DFT results

compound, symmetry, theory, lowest optical phonon frequency at Γ (imaginary shown as negative) [1/cm]
Cs2Ba2PAs, P4mm, PBEsol, 20.42
cubic Tl2CdZnF6, "Fm-3m, no. 225", PBEsol, -31.33